Relaxed structures from a DFT study of the P vacancy at the In core of the 30° Shockley partial in InP (F-43m)

They can include metastable forms and reference structures, such as a clean host or a free molecule. Learned potentials proposed many of the starting structures, and made any amorphous part.

The defect in the dipole's cell (In288P287, charge +3), relaxed in r2SCAN:
575
Lattice="22.3452 -20.4671 0.9988 21.172 20.4671 -0.9253 0 0 16.707" pbc="T T T"
P 13.011 9.781 -0.398
In 27.547 7.24 -0.26
P 27.518 9.787 -0.259
In 15.439 10.622 -0.272
In 29.914 10.65 -0.343
P 15.47 13.19 -0.252
P 17.897 6.39 -0.222
P 25.148 6.385 -0.192
In 20.312 7.231 -0.189
P 20.287 9.785 -0.207
In 22.699 10.633 -0.205
P 22.701 13.188 -0.169
In 17.897 14.041 -0.175
In 25.107 14.04 -0.204
P 22.815 2.971 -0.1
In 17.968 3.838 -0.149
P 17.961 16.602 -0.086
P 25.131 16.593 -0.122
In 20.391 17.47 -0.066
In 15.863 0.443 0.041
In 22.961 0.421 0.041
P 13.526 -0.478 0.144
P 20.561 -0.427 0.054
P 27.985 -0.397 0.09
P 18.309 -3.824 0.212
P 25.616 -3.818 0.223
In 20.713 -2.978 0.182
In 28.027 -2.96 0.232
In 13.553 -3.032 0.295
P 30.529 -7.235 0.405
P 32.983 -3.73 0.371
In 11.181 -6.559 0.48
In 32.954 -6.372 0.487
P 11.231 -4.046 0.493
P 8.743 -7.28 0.618
In 6.348 -3.004 0.734
In 35.445 -2.944 0.817
P 6.389 -0.442 0.869
In 4.054 0.467 0.987
P 42.925 -0.437 1.097
P 35.46 -0.385 1.167
In 40.533 0.429 1.162
In 33.033 0.529 1.222
P 4.405 3.001 1.241
In 6.859 3.826 1.305
P 6.921 6.384 1.425
In 35.947 3.903 1.46
P 35.967 6.442 1.532
P 9.975 -0.635 1.63
In 9.36 7.188 1.625
P 11.894 2.919 1.721
P 33.562 3.019 1.668
In 31.156 7.301 1.705
P 31.139 9.838 1.732
In 11.799 10.642 1.673
In 28.779 3.864 1.831
P 14.247 6.379 1.77
P 28.769 6.408 1.829
P 16.656 9.786 1.827
In 26.31 10.638 1.835
In 14.304 3.821 1.85
P 21.525 6.382 1.908
In 16.67 7.225 1.857
In 23.93 7.234 1.893
P 23.905 9.786 1.881
In 19.077 10.631 1.88
P 19.096 13.19 1.913
P 26.307 13.189 1.87
In 21.512 14.045 1.929
P 19.186 2.978 1.961
P 26.414 2.983 1.965
In 21.591 3.83 1.974
P 21.567 16.603 2.017
In 23.98 17.469 1.992
P 24.216 -0.437 2.127
In 12.246 0.408 2.146
In 19.353 0.43 2.142
In 26.599 0.446 2.074
In 21.942 -16.614 2.239
P 16.956 -0.425 2.191
P 19.528 -17.481 2.281
P 22.006 -14.057 2.329
In 24.425 -13.209 2.34
In 22.002 -6.389 2.346
P 21.946 -3.832 2.274
In 17.108 -2.977 2.304
In 24.353 -2.99 2.285
In 17.208 -13.185 2.38
P 17.205 -10.634 2.418
P 24.45 -10.646 2.375
In 19.616 -9.788 2.373
In 26.871 -9.814 2.425
P 19.592 -7.233 2.36
P 26.862 -7.239 2.4
In 14.759 -6.397 2.445
P 14.715 -3.843 2.409
P 29.249 -3.811 2.394
In 29.284 -6.432 2.481
In 31.736 -3.429 2.511
In 9.965 -3.099 2.475
P 31.728 -10.697 2.572
In 12.382 -9.804 2.558
P 12.362 -7.26 2.605
P 34.167 -7.235 2.612
In 7.535 -6.43 2.712
In 36.604 -6.414 2.821
P 7.561 -3.881 2.772
In 7.821 0.428 2.8
P 36.656 -3.837 2.897
In 39.105 -2.993 2.998
P 2.962 -0.438 3.093
In 0.576 0.437 3.147
P 39.214 -0.427 3.195
In 36.827 0.489 3.229
P 8.135 2.926 3.378
P 37.089 3.017 3.541
In 34.784 7.276 3.641
In 10.594 3.715 3.75
In 32.386 3.931 3.735
P 10.586 6.302 3.735
P 32.365 6.458 3.778
In 13.004 7.198 3.842
P 13.01 9.777 3.782
In 29.926 10.672 3.826
P 30.011 3.025 3.946
In 27.542 7.257 3.911
P 27.526 9.804 3.915
In 15.434 10.629 3.904
P 15.458 13.201 3.922
P 15.53 2.969 3.976
In 17.953 3.818 4.034
In 25.197 3.842 4.047
P 17.89 6.375 3.957
P 25.148 6.389 3.982
In 20.306 7.225 3.992
P 20.288 9.782 3.97
In 22.7 10.637 3.973
P 22.717 13.195 4.007
In 17.888 14.043 3.997
In 25.126 14.056 3.973
P 22.811 2.974 4.072
P 17.942 16.607 4.086
P 25.191 16.616 4.053
In 20.369 17.468 4.109
P 27.721 -0.489 4.227
P 20.593 -0.437 4.215
In 15.666 0.425 4.242
In 22.978 0.427 4.195
P 23.127 -17.475 4.325
In 25.551 -16.616 4.335
In 18.341 -16.606 4.373
P 25.624 -14.059 4.433
In 20.803 -13.201 4.422
P 23.211 -7.242 4.444
P 18.325 -3.839 4.384
P 25.575 -3.849 4.398
In 20.724 -2.988 4.355
P 13.227 -0.434 4.371
P 18.387 -14.051 4.461
In 28.051 -13.224 4.504
P 28.086 -10.658 4.527
P 20.815 -10.643 4.46
In 16.006 -9.795 4.517
In 23.23 -9.802 4.461
P 15.979 -7.246 4.515
In 18.382 -6.392 4.45
In 25.626 -6.413 4.483
In 13.48 -2.984 4.476
In 27.991 -3.041 4.491
In 29.922 0.599 4.514
P 13.603 -10.656 4.611
In 30.514 -9.836 4.644
P 30.528 -7.249 4.594
In 11.118 -6.351 4.667
In 32.97 -6.447 4.715
P 11.061 -3.763 4.686
P 33.021 -3.826 4.666
P 8.736 -7.249 4.792
In 6.436 -2.998 4.903
In 35.485 -3.007 5.007
P 6.731 -0.439 4.993
In 4.286 0.426 5.129
P 42.833 -0.437 5.259
In 40.442 0.439 5.308
P 35.709 -0.444 5.369
P 4.442 2.98 5.407
In 6.883 3.808 5.463
P 6.93 6.371 5.588
In 35.991 3.939 5.666
P 35.975 6.469 5.731
In 9.363 7.185 5.795
In 33.576 0.708 5.865
P 11.845 2.884 5.929
P 33.556 3.179 5.876
In 31.151 7.296 5.876
P 31.136 9.833 5.895
In 11.803 10.625 5.862
In 14.277 3.789 6.04
P 14.233 6.355 5.953
P 28.758 6.417 5.995
In 16.659 7.213 6.032
P 16.651 9.777 5.998
In 26.308 10.631 6.012
P 19.192 2.975 6.136
P 26.406 2.969 6.137
In 28.769 3.884 6.07
P 21.528 6.378 6.084
In 23.932 7.231 6.073
P 23.903 9.782 6.059
In 19.073 10.628 6.054
P 19.094 13.189 6.081
P 26.301 13.181 6.053
In 21.511 14.047 6.098
In 23.983 17.48 6.148
In 21.596 3.826 6.155
P 21.57 16.606 6.179
P 24.132 -0.457 6.317
P 31.413 -0.466 6.273
P 16.976 -0.436 6.288
In 19.368 0.427 6.278
In 26.494 0.423 6.323
In 21.923 -16.615 6.415
P 19.504 -17.479 6.454
P 21.995 -14.059 6.505
In 24.413 -13.207 6.518
P 19.583 -7.235 6.545
In 21.992 -6.399 6.53
P 14.715 -3.855 6.535
P 21.927 -3.843 6.459
In 17.106 -2.987 6.459
In 24.333 -3.007 6.474
In 17.218 -13.173 6.566
P 17.204 -10.627 6.605
P 24.441 -10.649 6.552
In 19.615 -9.789 6.555
In 26.863 -9.82 6.609
P 26.857 -7.254 6.58
In 14.762 -6.407 6.602
P 29.24 -3.857 6.591
In 12.11 0.4 6.568
P 31.729 -10.702 6.75
In 12.38 -9.815 6.692
P 12.364 -7.272 6.692
In 29.28 -6.437 6.671
In 31.659 -3.048 6.671
P 34.182 -7.261 6.826
In 7.53 -6.445 6.902
In 9.93 -3.099 6.915
In 36.611 -6.414 7.014
P 7.53 -3.901 6.994
P 36.653 -3.841 7.118
In 39.104 -3.005 7.189
P 2.981 -0.424 7.175
In 0.583 0.437 7.25
In 7.68 0.444 7.226
P 39.28 -0.445 7.41
In 36.92 0.471 7.54
P 8.09 2.962 7.58
P 9.934 -0.627 7.741
P 37.097 3.016 7.741
In 34.772 7.31 7.839
In 10.561 3.734 7.947
P 10.576 6.314 7.915
In 32.325 3.974 7.999
P 32.352 6.499 7.959
In 13 7.196 8.023
P 13.014 9.771 7.968
In 29.915 10.644 8.001
P 29.987 3.004 8.132
P 17.898 6.387 8.133
In 27.542 7.238 8.105
P 20.286 9.784 8.146
P 27.517 9.785 8.092
In 15.439 10.623 8.081
P 15.471 13.191 8.102
In 25.105 14.041 8.149
P 15.561 2.973 8.151
In 17.971 3.835 8.209
In 25.205 3.828 8.237
P 25.145 6.377 8.161
In 20.314 7.229 8.168
In 22.698 10.633 8.151
P 22.699 13.188 8.184
In 17.899 14.038 8.175
P 25.128 16.595 8.231
In 30.095 0.468 8.34
P 22.812 2.967 8.255
P 17.966 16.599 8.263
In 20.393 17.47 8.285
P 27.744 -0.456 8.383
P 20.539 -0.434 8.407
In 15.869 0.44 8.399
In 22.934 0.417 8.405
P 23.129 -17.477 8.488
In 25.558 -16.621 8.493
In 20.703 -2.986 8.536
P 13.529 -0.479 8.499
In 18.34 -16.605 8.562
P 18.392 -14.052 8.642
P 25.627 -14.063 8.598
In 20.804 -13.202 8.604
P 20.817 -10.647 8.638
In 23.23 -9.805 8.641
P 23.211 -7.247 8.621
In 18.367 -6.386 8.631
P 25.564 -3.853 8.576
P 18.299 -3.831 8.565
In 13.555 -3.034 8.649
In 27.969 -3.004 8.645
In 28.057 -13.238 8.672
P 28.088 -10.669 8.701
In 15.992 -9.782 8.7
P 15.959 -7.23 8.698
In 25.625 -6.414 8.657
P 13.578 -10.611 8.793
In 30.515 -9.835 8.821
P 30.53 -7.253 8.772
In 11.182 -6.562 8.833
P 11.231 -4.048 8.846
P 32.99 -3.776 8.779
In 32.949 -6.37 8.872
P 8.743 -7.285 8.965
In 6.347 -3.005 9.087
In 35.436 -2.929 9.197
P 6.385 -0.442 9.219
In 4.048 0.466 9.335
P 42.938 -0.437 9.43
In 40.55 0.433 9.486
P 35.603 -0.383 9.563
P 4.402 3 9.594
In 6.857 3.824 9.659
P 6.919 6.382 9.779
In 35.933 3.913 9.856
P 35.976 6.453 9.901
P 9.973 -0.636 9.985
P 33.524 3.147 10.036
In 9.359 7.187 9.979
In 11.796 10.648 10.034
P 11.894 2.918 10.076
P 14.248 6.376 10.129
In 31.142 7.315 10.065
P 31.135 9.85 10.081
In 14.305 3.818 10.206
P 28.765 6.4 10.181
In 16.671 7.225 10.211
P 16.657 9.785 10.18
P 23.907 9.782 10.235
In 19.077 10.631 10.234
In 26.311 10.637 10.189
P 26.307 13.189 10.222
P 19.192 2.976 10.319
P 26.427 2.971 10.324
In 21.599 3.824 10.338
In 28.81 3.851 10.257
P 21.529 6.378 10.263
In 23.936 7.228 10.254
P 19.095 13.191 10.267
In 21.51 14.047 10.283
In 23.977 17.47 10.346
P 31.292 -0.465 10.362
P 21.564 16.605 10.371
P 24.172 -0.447 10.492
In 12.245 0.407 10.5
In 19.365 0.428 10.511
In 26.552 0.423 10.478
P 19.522 -17.48 10.631
In 21.936 -16.618 10.59
P 21.926 -3.84 10.63
In 24.331 -2.999 10.647
P 16.964 -0.424 10.55
P 22.003 -14.062 10.682
In 17.211 -13.178 10.742
In 24.421 -13.217 10.694
P 24.443 -10.657 10.729
In 19.615 -9.789 10.728
P 19.585 -7.235 10.715
In 21.994 -6.395 10.702
P 29.233 -3.855 10.74
In 17.111 -2.977 10.661
In 33.522 0.686 10.658
P 17.205 -10.63 10.774
In 26.863 -9.823 10.78
P 26.854 -7.259 10.753
In 14.759 -6.395 10.801
In 29.271 -6.421 10.835
P 14.717 -3.841 10.764
In 9.964 -3.1 10.828
In 31.645 -2.979 10.788
P 31.729 -10.701 10.929
In 12.381 -9.802 10.917
P 12.363 -7.258 10.959
P 34.17 -7.237 10.978
In 7.537 -6.433 11.062
P 7.561 -3.883 11.124
In 36.604 -6.411 11.177
In 7.817 0.427 11.153
P 36.663 -3.845 11.259
In 39.113 -3.01 11.356
P 2.959 -0.437 11.444
In 0.571 0.436 11.497
P 39.363 -0.459 11.559
In 36.988 0.391 11.642
P 8.133 2.926 11.732
P 37.097 2.967 11.899
In 34.784 7.29 12.008
In 10.592 3.716 12.103
P 10.585 6.302 12.09
P 32.355 6.527 12.143
P 13.009 9.779 12.139
In 32.39 4.007 12.167
In 13.002 7.201 12.197
In 29.927 10.675 12.182
P 15.532 2.969 12.331
P 30.048 2.984 12.313
P 17.892 6.376 12.311
P 25.158 6.382 12.339
In 20.308 7.226 12.345
In 27.552 7.257 12.27
P 20.289 9.783 12.323
P 27.528 9.806 12.268
In 15.435 10.628 12.258
In 22.702 10.638 12.326
P 15.46 13.196 12.277
In 25.127 14.056 12.326
P 22.827 2.971 12.435
In 17.956 3.819 12.389
In 25.22 3.83 12.409
P 22.717 13.196 12.36
In 17.887 14.037 12.357
P 25.189 16.616 12.407
In 30.119 0.418 12.464
P 17.944 16.597 12.45
In 20.368 17.465 12.469
P 27.754 -0.455 12.585
P 20.615 -0.431 12.589
In 15.669 0.425 12.598
In 23.011 0.424 12.593
P 23.124 -17.475 12.677
In 18.322 -16.617 12.731
In 25.549 -16.617 12.688
P 25.564 -3.852 12.749
P 18.33 -3.834 12.743
In 20.729 -2.984 12.717
P 13.229 -0.433 12.726
P 18.393 -14.059 12.814
P 25.625 -14.059 12.787
In 20.804 -13.204 12.776
P 20.815 -10.646 12.814
In 23.229 -9.803 12.813
P 23.209 -7.244 12.797
In 18.387 -6.387 12.807
In 25.624 -6.411 12.827
In 13.482 -2.982 12.83
In 27.971 -3.002 12.788
In 28.051 -13.221 12.858
P 28.089 -10.655 12.879
In 16.012 -9.785 12.875
P 15.984 -7.238 12.872
P 30.534 -7.238 12.936
P 32.994 -3.744 12.921
P 13.611 -10.641 12.969
In 30.516 -9.819 12.994
In 11.118 -6.347 13.02
In 32.947 -6.336 13.025
P 11.062 -3.759 13.039
P 8.737 -7.245 13.145
In 6.435 -2.999 13.255
P 6.726 -0.439 13.347
In 35.465 -2.979 13.352
In 4.279 0.426 13.484
In 33.619 0.673 13.462
P 42.867 -0.442 13.632
In 40.483 0.433 13.701
P 35.848 -0.475 13.77
P 4.44 2.98 13.761
In 6.882 3.81 13.816
P 6.931 6.374 13.942
In 35.959 3.91 14.005
P 35.989 6.453 14.078
In 9.363 7.192 14.148
P 33.57 3.112 14.227
In 31.146 7.322 14.242
In 11.795 10.653 14.205
P 11.843 2.885 14.282
P 14.234 6.356 14.306
P 31.136 9.857 14.261
In 14.275 3.79 14.393
In 28.817 3.871 14.365
P 21.531 6.38 14.437
P 28.766 6.417 14.351
In 16.659 7.214 14.385
In 23.936 7.231 14.422
P 16.652 9.777 14.353
P 23.906 9.783 14.411
In 19.074 10.627 14.409
In 26.311 10.631 14.365
P 19.095 13.188 14.44
P 26.302 13.181 14.406
P 31.503 -0.383 14.519
P 19.195 2.978 14.49
P 26.443 2.977 14.504
In 21.6 3.828 14.506
In 21.512 14.046 14.454
P 21.571 16.604 14.537
In 23.983 17.48 14.504
P 16.981 -0.433 14.645
In 19.373 0.429 14.638
P 24.237 -0.429 14.706
In 26.64 0.435 14.697
P 19.509 -17.48 14.808
In 21.925 -16.614 14.771
P 21.948 -3.829 14.819
In 17.11 -2.983 14.816
In 24.355 -2.985 14.827
P 22 -14.057 14.86
In 17.221 -13.175 14.914
In 24.416 -13.203 14.872
P 24.446 -10.643 14.905
In 19.622 -9.783 14.908
P 19.594 -7.227 14.9
P 26.866 -7.242 14.926
In 22.004 -6.386 14.883
P 14.718 -3.849 14.89
P 29.256 -3.833 14.892
In 31.65 -2.915 14.911
In 12.107 0.401 14.92
P 17.213 -10.625 14.959
In 12.383 -9.804 15.045
In 26.867 -9.809 14.957
P 12.366 -7.261 15.047
In 14.766 -6.401 14.957
In 29.286 -6.404 14.998
P 31.729 -10.694 15.101
P 34.17 -7.225 15.135
In 7.53 -6.445 15.256
P 7.53 -3.901 15.347
In 9.93 -3.098 15.268
In 36.608 -6.417 15.365
P 36.65 -3.854 15.456
In 39.097 -3.002 15.544
P 2.986 -0.425 15.539
In 0.59 0.437 15.626
In 7.679 0.444 15.579
P 39.296 -0.448 15.798
In 36.919 0.449 15.886
P 8.09 2.963 15.933
P 9.932 -0.626 16.094
P 37.11 2.998 16.079
In 34.788 7.323 16.169
In 10.561 3.736 16.299
In 32.399 3.987 16.322
P 10.576 6.317 16.267
P 32.377 6.51 16.311
In 12.998 7.203 16.371
P 15.559 2.975 16.502
P 30.032 3.069 16.469
In 30.37 0.554 16.599
In 25.205 3.837 16.567
P 23.132 -17.475 16.845
In 25.56 -16.618 16.848
In 18.344 -16.609 16.914
P 18.398 -14.054 16.993
P 25.63 -14.059 16.952
In 20.809 -13.197 16.956
In 28.06 -13.232 17.025
P 20.826 -10.639 16.992
In 16 -9.775 17.049
In 23.24 -9.791 16.992
P 23.232 -7.229 16.975
In 18.374 -6.379 16.984
In 25.647 -6.386 16.999
P 28.091 -10.66 17.052
P 13.587 -10.6 17.143
P 15.966 -7.223 17.051
In 30.517 -9.826 17.171
